Task: estimate the r2SCAN+rVV10 result for the etch step (*Si)2(*SiCl)SiCl + Cl2(g) → (*Si)2SiCl2 + *SiCl2 (Cl2 breaking the Si-Si dimer bond; biaxially strained by -2%) on Si(100)-(2×1), with one Cl on each dimer atom (1.14 nm² cell) (remark: its k-points omit Γ, so the gap may be too wide).
Answer: calculated thin-slab energy gap before the reaction step, taking surface states into account 1.44 eV and calculated E_LUMO − E_HOMO of the reacted thin slab (surface states counted, any gas product removed) 1.43 eV

Q: What does r2SCAN+rVV10 give for the etch step (*O)2SiCl2 + Cl2(g) → (*O)SiCl3 + *OCl (Cl2 breaking the Si-O back bond; once the site has reacted with 1 HCl) on Cl/α-cristobalite SiO₂(101) at a coverage of 4.9 nm⁻² (1.63 nm² cell)?
A: The calculated thin-slab energy gap before the reaction step, taking surface states into account is 6.44 eV and the calculated electronic gap of the thin slab model with surface-bound products, counting surface states is 3.89 eV.

Task: estimate the HSE06-D3(BJ)//r2SCAN+rVV10 result for the etch step (*Si)GeF3 + *Ge-F → *Si + *Ge + GeF4(g) (GeF4 leaving, with a neighbour's F; once the site has reacted with 2 F2) on Si0.5Ge0.5(100)-(2×1), with one F on each dimer atom (at the Ge that starts bonded to F at 1.70, F at 1.76, F at 1.76, F at 2.27 and Si at 2.37 Å, whose 2.37 Å bond breaks, 1.22 nm² cell) (remark: its k-points omit Γ, so the gap may be too wide; may include the relief of strain in an etched pit; one random arrangement of the alloy).
Answer: calculated E_LUMO − E_HOMO of the reacted thin slab (surface states counted, any gas product removed) 1.04 eV, E_HOMO − E_vac of the slab (after the step, any gaseous product desorbed) -7.22 eV and position of the slab's lowest empty electronic level after the step and loss of any gaseous product (vacuum level set to zero) -6.18 eV